Relaxed structures from a DFT study of these cases:
- a Si vacancy with added 2 H near the interface of Si3N4 on Si(001)
- a Si vacancy near the interface of Si3N4 on Si(001)

They can include metastable forms and reference structures, such as a clean host or a free molecule. Learned potentials proposed many of the starting structures, and made any amorphous part.

A periodic cell (H20N72Si162, charge +1, net moment 1 μB), relaxed in r2SCAN:
254
Lattice="11.5491 0 0 0 11.5491 0 0.5542 0.4135 28.1478" pbc="T T T"
N 6.846 3.516 0.029
Si 6.556 8.936 0.043
N 11.392 5.004 0.072
N 6.554 10.626 0.121
H 0.091 5.974 0.232
N 4.027 3.927 0.462
N 4.155 0.211 0.57
Si 9.709 0.448 0.788
Si 9.921 4.54 0.975
Si 9.712 8.455 0.969
Si 2.468 3.451 1.137
Si 5.629 3.794 1.216
Si 2.545 11.514 1.236
Si 2.811 7.725 1.335
Si 5.644 11.409 1.411
Si 5.206 7.83 1.553
Si 9.962 2.363 2.216
Si 2.122 5.665 2.35
Si 9.767 6.38 2.372
Si 5.88 5.806 2.515
Si 9.626 10.2 2.478
Si 5.985 1.918 2.582
Si 2.164 9.639 2.585
Si 2.264 1.806 2.706
Si 5.716 9.678 2.934
Si 8.03 2.176 3.73
Si 0.181 6.067 3.704
Si 0.199 2.16 3.787
Si 7.871 6.06 3.778
Si 0.096 9.895 3.766
Si 3.964 5.784 3.9
Si 7.824 9.859 3.958
Si 4.142 1.949 4.063
Si 3.842 9.746 4.229
Si 0.183 4.123 5.115
Si 7.928 4.095 5.131
Si 0.165 7.942 5.145
Si 0.164 0.239 5.19
Si 7.892 0.286 5.228
Si 4.051 3.947 5.322
Si 3.953 7.715 5.338
Si 7.852 7.9 5.253
Si 4.003 0.139 5.498
Si 9.833 4.083 6.527
Si 9.813 0.206 6.598
Si 2.06 4.057 6.576
Si 6.026 4.064 6.592
Si 2.016 7.873 6.623
Si 5.936 7.863 6.627
Si 9.811 7.886 6.563
Si 2.008 0.227 6.688
Si 6.012 0.214 6.688
Si 9.821 2.172 7.921
Si 9.824 5.978 7.947
Si 2.037 2.175 7.992
Si 5.982 2.168 7.998
Si 2.05 5.963 7.975
Si 5.981 5.968 8.009
Si 2.063 9.801 7.98
Si 5.975 9.797 7.99
Si 9.814 9.806 7.955
Si 4.004 2.182 9.302
Si 7.926 2.173 9.325
Si 3.996 6.002 9.314
Si 4.013 9.822 9.312
Si 7.899 9.801 9.347
Si 11.689 2.178 9.362
Si 7.926 5.992 9.354
Si 11.711 5.974 9.365
Si 11.717 9.795 9.366
Si 4.008 0.224 10.618
Si 7.924 0.229 10.646
Si 11.723 0.217 10.66
Si 3.988 4.096 10.685
Si 7.915 4.077 10.728
Si 4 7.912 10.716
Si 11.714 4.089 10.753
Si 7.919 7.904 10.754
Si 11.729 7.877 10.765
Si 5.954 0.258 11.926
Si 2.103 0.249 12.005
Si 9.832 0.177 12.042
Si 5.927 4.111 12.009
Si 2.1 4.108 12.11
Si 9.82 4.082 12.135
Si 5.941 7.882 12.058
Si 2.1 7.93 12.159
Si 9.831 7.925 12.166
Si 5.893 2.169 13.297
Si 6.028 9.894 13.26
Si 2.131 2.147 13.407
Si 9.871 2.084 13.389
Si 2.055 9.945 13.436
Si 5.914 5.959 13.476
Si 9.755 5.996 13.534
Si 9.91 9.887 13.523
Si 2.129 5.988 13.565
Si 7.845 2.051 14.539
Si 4.097 10.042 14.552
Si 7.883 9.765 14.697
Si 11.8 2.054 14.801
Si 4.031 2.239 14.793
Si 7.789 5.898 14.892
Si 11.701 6.072 14.868
Si 4.072 6.009 14.993
Si 11.809 10.032 15.03
Si 4.158 8.22 15.935
Si 7.792 11.745 15.919
Si 4.099 0.291 16.046
Si 11.573 4.003 16.024
Si 7.818 3.797 16.051
Si 7.759 7.886 16.152
Si 11.822 8.005 16.242
Si 4.1 3.974 16.466
Si 11.633 0.492 16.623
H 9.566 9.781 17.155
Si 9.714 3.224 17.287
Si 9.728 8.292 17.309
Si 2.372 8.473 17.346
Si 9.477 0.763 17.414
Si 1.865 4.128 17.396
Si 5.991 11.706 17.412
Si 5.896 8.53 17.474
Si 6.173 3.245 17.659
H 2.428 10.789 17.688
H 1.871 1.108 18.124
N 0.857 1.02 18.224
N 2.224 9.965 18.239
N 6.065 10.137 18.189
N 6.252 1.57 18.45
N 2.721 7.244 18.516
N 5.618 7.356 18.723
N 9.753 4.06 18.854
H 6.388 6.708 18.868
H 11.544 7.104 18.912
H 6.791 10.093 18.916
N 6.633 4.339 18.968
N 1.323 4.533 18.958
N 4.004 5.043 19.447
Si 4.161 6.776 19.4
N 11.089 9.883 19.396
Si 1.319 7.272 19.547
Si 9.806 11.089 19.468
Si 9.814 8.648 19.611
Si 8.202 4.072 19.697
Si 11.281 4.194 19.721
Si 1.244 10.111 19.684
Si 0.497 1.169 20.009
N 8.674 9.95 20.101
Si 6.409 1.666 20.222
Si 5.357 4.267 20.215
Si 2.472 4.88 20.306
N 10.464 0.693 20.486
N 0.41 2.799 20.518
N 1.595 8.696 20.501
N 7.813 2.606 20.613
N 5.097 2.671 20.71
N 1.581 11.51 20.711
H 9.866 1.456 20.794
N 1.722 6.304 20.847
H 4.008 10.242 20.82
N 9.307 7.692 20.988
N 8.391 5.021 21.119
H 6.087 8.604 21.054
N 10.962 4.985 21.245
N 4.134 7.142 21.164
N 5.99 0.518 21.489
Si 2.56 7.723 21.511
H 6.521 5.758 21.624
Si 8.32 9.127 21.61
N 5.768 5.083 21.677
Si 9.622 6.098 21.701
N 3.087 4.334 21.821
N 6.591 9.151 21.752
N 3.968 10.364 21.834
Si 11.248 3.394 21.984
Si 8.293 3.553 22.009
Si 4.88 1.746 22.157
Si 4.275 5.693 22.221
Si 2.625 11.438 22.178
N 3.167 1.529 22.344
Si 5.682 10.526 22.283
N 9.775 2.73 22.376
H 11.578 8.744 22.494
Si 2.511 3.053 22.832
H 11 11.51 22.788
N 11.3 7.932 23.036
N 2.403 8.065 23.096
N 0.82 2.967 23.159
N 8.951 9.483 23.226
N 9.312 6.362 23.431
N 7.992 3.762 23.716
N 8.214 0.901 23.844
N 5.435 2 23.806
Si 9.82 8.04 23.838
N 2.077 10.81 23.765
N 10.878 11.478 23.8
Si 9.103 2.365 23.906
N 4.21 5.926 23.917
Si 1.104 7.401 23.919
N 6.036 10.791 23.99
N 1.358 5.757 24.064
H 4.417 7.893 24.249
Si 9.217 11.035 24.171
Si 2.657 9.23 24.302
Si 6.58 0.846 24.436
N 3.072 3.494 24.368
H 0.589 5.246 24.489
Si 8.393 5.282 24.488
Si 2.817 5.172 24.738
N 4.289 8.803 24.681
Si 11.988 2.712 24.807
Si 0.792 11.51 24.756
N 7.046 6.266 24.88
Si 5.494 5.613 25.015
N 10.284 2.474 25.061
Si 4.462 2.765 25.064
N 1.4 8.406 25.312
Si 5.549 9.741 25.284
N 1.296 1.457 25.509
N 10.097 8.369 25.555
N 5.23 4.112 25.782
N 8.806 10.807 25.85
N 11.953 4.056 25.866
N 9.114 4.839 26.017
N 11.899 10.688 26.137
N 6.573 0.979 26.177
Si 10.318 3.685 26.243
N 3.922 1.702 26.306
N 6.978 8.813 26.278
Si 11.664 9.011 26.259
Si 6.769 7.049 26.439
Si 8.816 9.197 26.354
N 2.807 5.316 26.474
N 4.745 10.552 26.522
N 5.192 6.494 26.56
Si 2.301 1.692 26.927
Si 5.035 0.608 26.997
H 4.028 10.014 26.99
Si 8.001 11.917 27.024
Si 1.409 4.549 27.14
Si 4.434 5.042 27.063
H 10.308 3.235 27.633
Si 8.581 5.056 27.682
N 7.795 6.56 27.681
Si 11.997 11.058 27.817
N 9.034 1.316 27.884
N 2.051 3.161 27.925
N 11.599 9.23 28.025
N 2.035 11.866 27.992
H 7.732 2.959 28.121
H 8.381 7.291 28.074
H 2.983 8.324 28.053
N 8.837 8.983 28.064

A periodic cell (H20N72Si162, charge +1, net moment 1 μB), relaxed in r2SCAN:
254
Lattice="11.5491 0 0 0 11.5491 0 0.5542 0.4135 28.1478" pbc="T T T"
N 6.866 3.532 0.029
N 11.403 5.034 0.099
Si 6.568 8.952 0.051
N 6.562 10.64 0.128
H 0.11 5.996 0.282
N 4.042 3.937 0.47
N 4.162 0.224 0.577
Si 9.72 0.461 0.801
Si 9.924 4.562 0.983
Si 9.725 8.472 0.974
Si 2.485 3.462 1.15
Si 5.646 3.798 1.216
Si 2.554 11.519 1.24
Si 2.816 7.72 1.324
Si 5.649 11.414 1.417
Si 5.212 7.83 1.545
Si 9.97 2.37 2.219
Si 2.127 5.661 2.345
Si 9.771 6.392 2.379
Si 5.888 5.806 2.51
Si 9.635 10.206 2.486
Si 5.996 1.916 2.578
Si 2.165 9.632 2.573
Si 2.271 1.803 2.707
Si 5.718 9.672 2.93
Si 8.039 2.156 3.724
Si 0.186 6.049 3.701
Si 0.204 2.142 3.787
Si 7.875 6.046 3.773
Si 0.102 9.876 3.765
Si 3.968 5.766 3.888
Si 7.827 9.841 3.951
Si 4.149 1.924 4.055
Si 3.84 9.725 4.218
Si 0.184 4.1 5.107
Si 7.93 4.072 5.115
Si 0.167 7.918 5.141
Si 0.166 0.215 5.189
Si 7.894 0.262 5.221
Si 7.853 7.879 5.242
Si 4.048 3.92 5.3
Si 3.949 7.691 5.319
Si 4.004 0.112 5.489
Si 9.83 4.045 6.511
Si 9.81 0.167 6.593
Si 2.063 4.02 6.56
Si 6.021 4.021 6.558
Si 2.02 7.836 6.612
Si 5.93 7.828 6.6
Si 9.809 7.848 6.552
Si 2.011 0.191 6.683
Si 6.012 0.174 6.677
Si 9.812 2.135 7.909
Si 9.816 5.932 7.929
Si 9.805 9.758 7.946
Si 2.037 2.139 7.98
Si 5.974 2.132 7.972
Si 2.053 5.919 7.955
Si 5.966 5.919 7.958
Si 5.969 9.747 7.97
Si 2.064 9.758 7.971
Si 4.005 2.137 9.287
Si 7.908 2.13 9.304
Si 11.684 2.134 9.342
Si 4.005 5.941 9.282
Si 7.893 5.927 9.303
Si 11.711 5.914 9.333
Si 7.883 9.728 9.332
Si 11.713 9.732 9.347
Si 4.016 9.761 9.299
Si 4.013 0.169 10.589
Si 7.889 0.171 10.601
Si 11.713 0.161 10.622
Si 3.992 4.049 10.67
Si 7.875 4.036 10.703
Si 11.714 4.04 10.735
Si 4.011 7.833 10.689
Si 7.877 7.804 10.718
Si 11.726 7.802 10.737
Si 5.944 0.202 11.921
Si 2.1 0.183 11.953
Si 5.907 4.052 12.029
Si 9.799 11.662 11.969
Si 2.108 4.058 12.09
Si 9.791 4.055 12.077
Si 2.114 7.81 12.113
Si 5.927 7.787 12.07
Si 9.796 7.774 12.095
Si 6.008 9.825 13.237
Si 9.79 2.046 13.269
Si 2.148 2.078 13.346
Si 5.861 2.097 13.317
Si 2.08 9.836 13.323
Si 9.803 9.753 13.355
Si 5.871 5.878 13.533
Si 2.135 5.909 13.588
Si 9.78 5.905 13.563
Si 7.837 2.015 14.533
Si 4.079 9.923 14.532
Si 11.739 2.049 14.604
Si 7.866 9.711 14.674
Si 11.729 9.731 14.734
Si 3.994 2.159 14.829
Si 7.793 5.821 14.893
Si 11.732 5.918 14.935
Si 4.029 5.877 15.089
Si 7.835 11.7 15.904
Si 11.44 11.723 15.918
Si 4.131 8.14 15.953
Si 4.164 11.72 16.015
Si 7.836 3.739 16.08
Si 11.699 3.833 16.088
Si 7.739 7.83 16.129
Si 11.861 7.917 16.239
Si 3.974 3.806 16.586
H 9.591 9.738 17.106
Si 9.641 0.759 17.302
Si 9.78 3.215 17.283
Si 9.719 8.24 17.253
Si 2.412 8.671 17.387
Si 6.033 11.671 17.437
Si 5.899 8.492 17.465
Si 6.148 3.215 17.654
Si 1.777 3.427 17.737
H 1.994 1.056 18.041
N 2.179 10.178 18.127
H 11.396 9.831 18.179
N 6.091 10.096 18.188
N 6.276 1.535 18.466
N 1.544 1.839 18.516
N 2.781 7.403 18.545
N 5.666 7.349 18.746
H 6.369 6.615 18.781
N 9.789 4.036 18.873
H 11.583 7.264 18.918
N 6.631 4.333 18.95
N 1.293 4.618 18.954
H 6.751 10.039 18.968
N 11.213 9.966 19.176
N 3.998 5.097 19.449
Si 4.177 6.827 19.414
Si 9.932 11.226 19.391
Si 1.37 7.38 19.54
Si 9.797 8.681 19.572
Si 8.212 4.08 19.677
Si 1.468 10.214 19.656
Si 11.314 4.284 19.774
Si 0.802 1.416 20.057
Si 6.417 1.694 20.232
Si 5.348 4.304 20.203
N 8.887 10.088 20.167
N 10.714 0.837 20.298
Si 2.442 4.941 20.285
N 1.624 8.802 20.541
N 7.828 2.626 20.612
H 10.108 1.558 20.689
N 5.104 2.706 20.708
N 0.486 2.961 20.669
N 1.687 11.581 20.726
N 1.731 6.391 20.837
H 4.051 10.295 20.86
N 9.315 7.764 20.969
N 8.385 5.059 21.092
H 6.156 8.641 21.066
N 4.157 7.196 21.183
N 10.945 5.092 21.289
N 6.008 0.571 21.516
Si 2.583 7.782 21.524
H 6.514 5.794 21.609
Si 8.392 9.225 21.623
N 5.767 5.114 21.671
Si 9.594 6.156 21.694
N 6.666 9.252 21.703
N 3.073 4.404 21.822
N 4.013 10.402 21.876
Si 8.302 3.593 21.997
Si 11.249 3.513 22.063
Si 4.894 1.803 22.172
Si 4.276 5.731 22.222
Si 2.677 11.488 22.216
Si 5.723 10.58 22.298
N 3.18 1.591 22.375
N 9.788 2.771 22.373
H 11.607 8.793 22.523
Si 2.51 3.124 22.844
H 11.033 11.571 22.804
N 11.316 7.977 23.052
N 2.419 8.1 23.116
N 0.825 3.051 23.223
N 8.989 9.544 23.242
N 9.288 6.431 23.421
N 8.004 3.815 23.707
N 5.453 2.038 23.824
N 2.105 10.851 23.788
N 10.904 11.532 23.814
N 8.233 0.947 23.86
Si 9.113 2.418 23.907
N 4.219 5.964 23.926
Si 1.119 7.439 23.934
Si 9.835 8.085 23.85
N 6.071 10.823 24.005
N 1.362 5.797 24.099
Si 9.244 11.09 24.192
H 4.438 7.926 24.252
Si 2.679 9.263 24.32
N 3.092 3.54 24.379
Si 6.599 0.884 24.451
H 0.601 5.292 24.546
Si 8.392 5.334 24.485
N 4.313 8.834 24.689
Si 11.993 2.751 24.848
Si 2.83 5.213 24.756
Si 0.815 11.55 24.774
N 7.045 6.309 24.889
Si 5.496 5.651 25.025
N 10.285 2.52 25.072
Si 4.474 2.804 25.076
N 1.418 8.444 25.327
Si 5.57 9.772 25.294
N 1.306 1.493 25.534
N 10.11 8.399 25.566
N 5.245 4.148 25.796
N 11.952 4.091 25.909
N 8.822 10.839 25.863
N 9.119 4.893 26.012
N 11.905 10.721 26.146
N 6.587 1.01 26.193
N 3.934 1.738 26.319
Si 10.31 3.731 26.253
N 6.993 8.844 26.286
Si 11.679 9.043 26.269
Si 8.829 9.227 26.364
N 2.818 5.344 26.496
Si 6.774 7.081 26.451
N 4.755 10.585 26.522
N 5.196 6.528 26.577
Si 2.315 1.723 26.945
Si 5.044 0.638 27.005
H 4.041 10.044 26.992
Si 8.01 11.941 27.039
Si 4.447 5.07 27.079
Si 1.421 4.581 27.168
H 10.258 3.258 27.633
Si 8.587 5.087 27.685
N 7.796 6.587 27.695
Si 12.007 11.083 27.827
N 9.042 1.333 27.904
N 2.062 3.185 27.943
H 2.987 8.315 28.041
N 11.612 9.255 28.032
N 2.046 11.887 27.997
H 7.761 2.978 28.123
H 8.39 7.314 28.082
N 8.85 9.003 28.072

A periodic cell (H20N72Si162, charge +1, net moment 1 μB), relaxed in r2SCAN:
254
Lattice="11.5491 0 0 0 11.5491 0 0.5542 0.4135 28.1478" pbc="T T T"
N 6.859 3.53 0.025
N 11.398 5.032 0.098
Si 6.563 8.95 0.056
N 6.553 10.637 0.126
H 0.106 5.994 0.282
N 4.037 3.935 0.467
N 4.156 0.222 0.577
Si 9.716 0.455 0.805
Si 9.92 4.559 0.984
Si 9.72 8.464 0.976
Si 2.48 3.461 1.151
Si 5.641 3.796 1.213
Si 2.549 11.517 1.243
Si 2.816 7.72 1.327
Si 5.645 11.414 1.418
Si 5.21 7.829 1.551
Si 9.97 2.368 2.219
Si 2.127 5.66 2.347
Si 9.77 6.388 2.382
Si 5.888 5.803 2.51
Si 9.635 10.201 2.487
Si 5.996 1.916 2.578
Si 2.167 9.631 2.577
Si 2.271 1.803 2.708
Si 5.719 9.673 2.932
Si 8.04 2.157 3.724
Si 0.188 6.051 3.702
Si 0.205 2.143 3.788
Si 7.875 6.045 3.774
Si 0.104 9.876 3.767
Si 3.97 5.766 3.889
Si 7.828 9.841 3.954
Si 4.151 1.926 4.056
Si 3.843 9.726 4.221
Si 0.192 4.102 5.109
Si 7.936 4.072 5.117
Si 0.174 7.92 5.142
Si 0.172 0.217 5.19
Si 7.899 0.263 5.222
Si 7.858 7.879 5.243
Si 4.055 3.922 5.303
Si 3.956 7.692 5.321
Si 4.01 0.115 5.491
Si 9.838 4.047 6.511
Si 9.817 0.169 6.593
Si 2.071 4.023 6.563
Si 6.03 4.025 6.563
Si 2.028 7.838 6.614
Si 5.938 7.83 6.602
Si 9.817 7.851 6.551
Si 2.019 0.194 6.684
Si 6.019 0.177 6.678
Si 9.825 2.137 7.908
Si 9.83 5.936 7.928
Si 9.816 9.761 7.946
Si 2.049 2.142 7.982
Si 5.986 2.135 7.974
Si 2.066 5.923 7.959
Si 5.981 5.925 7.964
Si 2.076 9.761 7.972
Si 5.979 9.751 7.97
Si 4.019 2.142 9.289
Si 7.923 2.132 9.303
Si 11.696 2.137 9.343
Si 4.019 5.946 9.287
Si 7.913 5.935 9.305
Si 11.723 5.919 9.335
Si 7.894 9.733 9.331
Si 11.725 9.736 9.347
Si 4.029 9.766 9.301
Si 4.031 0.174 10.592
Si 7.905 0.173 10.601
Si 11.728 0.164 10.622
Si 7.896 4.041 10.698
Si 11.729 4.044 10.735
Si 4.013 4.053 10.674
Si 4.03 7.84 10.694
Si 7.9 7.815 10.723
Si 11.743 7.808 10.738
Si 5.964 0.205 11.922
Si 2.116 0.192 11.951
Si 5.936 4.056 12.027
Si 9.816 11.667 11.971
Si 2.125 4.063 12.087
Si 9.808 4.061 12.078
Si 2.131 7.816 12.115
Si 5.95 7.788 12.072
Si 9.819 7.791 12.103
Si 6.046 9.825 13.236
Si 9.8 2.05 13.271
Si 2.164 2.084 13.345
Si 5.888 2.104 13.315
Si 2.106 9.846 13.323
Si 9.832 9.772 13.376
Si 5.897 5.878 13.535
Si 2.155 5.913 13.585
Si 9.789 5.915 13.557
Si 7.856 2.013 14.546
Si 4.113 9.927 14.518
Si 11.751 2.078 14.6
Si 7.895 9.717 14.692
Si 4.021 2.179 14.808
Si 11.775 9.778 14.763
Si 7.814 5.832 14.907
Si 11.741 5.929 14.915
Si 4.051 5.851 15.086
Si 11.435 0.234 15.949
Si 4.188 8.124 15.921
Si 7.886 11.704 15.93
Si 4.216 11.742 15.971
Si 7.844 3.742 16.085
Si 11.689 3.862 16.076
Si 7.797 7.84 16.154
Si 11.845 7.921 16.221
Si 3.947 3.779 16.602
H 9.648 9.788 17.107
Si 9.784 3.216 17.287
Si 9.764 8.302 17.304
Si 2.402 8.509 17.299
Si 9.669 0.76 17.372
Si 6.063 11.664 17.421
Si 5.927 8.486 17.464
Si 6.143 3.208 17.643
H 2.197 10.902 17.572
Si 1.706 3.328 17.736
N 2.195 10.054 18.135
N 6.097 10.092 18.189
N 1.349 1.784 18.389
N 6.283 1.524 18.463
N 2.775 7.348 18.527
N 5.665 7.336 18.739
H 6.385 6.62 18.803
N 9.786 4.048 18.875
N 6.629 4.322 18.947
N 1.29 4.62 18.937
H 11.582 7.232 18.913
H 6.81 10.045 18.927
N 4.001 5.072 19.449
Si 4.185 6.796 19.403
N 11.162 9.923 19.41
Si 1.369 7.312 19.531
Si 9.96 11.184 19.473
Si 9.845 8.728 19.609
Si 1.296 10.109 19.613
Si 8.21 4.081 19.674
Si 11.31 4.305 19.771
Si 0.699 1.495 19.909
H 2.661 0.343 20.064
N 8.785 10.094 20.14
Si 6.424 1.679 20.222
Si 5.351 4.28 20.194
Si 2.439 4.901 20.268
N 10.722 0.81 20.402
N 1.688 8.764 20.496
N 7.817 2.629 20.619
N 1.804 11.614 20.564
N 5.092 2.679 20.695
N 0.471 2.984 20.674
H 10.123 1.524 20.82
N 1.736 6.354 20.845
H 3.988 10.12 20.937
N 9.303 7.775 20.977
N 8.373 5.064 21.091
H 6.139 8.65 21.052
N 4.161 7.167 21.177
N 10.931 5.108 21.294
N 6.008 0.56 21.518
Si 2.587 7.74 21.518
H 6.513 5.756 21.615
Si 8.368 9.219 21.606
N 5.765 5.075 21.674
Si 9.577 6.17 21.69
N 6.641 9.222 21.73
N 3.072 4.37 21.812
N 4.015 10.388 21.919
Si 8.29 3.601 21.997
Si 11.236 3.53 22.064
Si 4.905 1.799 22.17
Si 4.275 5.697 22.214
Si 5.737 10.572 22.307
Si 2.72 11.467 22.314
N 3.179 1.567 22.373
N 9.777 2.779 22.376
H 11.585 8.793 22.512
Si 2.495 3.113 22.842
H 11.003 11.613 22.809
N 11.301 7.98 23.047
N 2.403 8.098 23.102
N 0.813 3.042 23.222
N 8.97 9.547 23.236
N 9.274 6.434 23.422
N 7.992 3.818 23.709
N 5.444 2.034 23.824
Si 9.816 8.089 23.841
N 2.079 10.838 23.806
N 10.887 11.531 23.819
N 8.223 0.949 23.86
Si 9.1 2.423 23.907
N 4.209 5.951 23.916
Si 1.101 7.43 23.921
N 6.065 10.821 24.014
N 1.353 5.789 24.089
H 4.443 7.928 24.231
Si 9.224 11.084 24.188
Si 2.669 9.232 24.33
N 3.081 3.527 24.376
Si 6.593 0.884 24.458
H 0.592 5.286 24.541
Si 8.383 5.338 24.485
N 4.306 8.824 24.693
Si 11.981 2.75 24.848
Si 2.82 5.204 24.75
Si 0.782 11.552 24.79
N 7.033 6.308 24.889
Si 5.486 5.648 25.022
N 10.274 2.521 25.072
Si 4.465 2.8 25.078
N 1.405 8.431 25.323
Si 5.564 9.766 25.299
N 1.293 1.489 25.537
N 10.099 8.398 25.561
N 5.235 4.145 25.793
N 11.944 4.09 25.908
N 8.808 10.837 25.861
N 9.112 4.897 26.012
N 6.578 1.012 26.197
N 11.891 10.71 26.153
N 3.924 1.731 26.317
Si 10.301 3.733 26.253
N 6.981 8.841 26.287
Si 11.666 9.031 26.269
Si 8.819 9.224 26.363
N 2.809 5.338 26.489
Si 6.762 7.078 26.451
N 4.74 10.583 26.518
N 5.184 6.525 26.573
Si 2.306 1.718 26.949
Si 5.036 0.635 27.007
H 4.046 10.036 27.01
Si 8.003 11.938 27.041
Si 4.438 5.066 27.076
Si 1.414 4.577 27.168
H 10.247 3.257 27.632
Si 8.581 5.086 27.685
N 7.785 6.584 27.694
Si 12.001 11.072 27.834
N 9.04 1.326 27.905
N 2.055 3.182 27.942
H 2.992 8.318 28.043
N 11.608 9.241 28.033
N 2.039 11.881 27.998
H 7.756 2.976 28.12
H 8.377 7.313 28.083
N 8.845 9.001 28.071
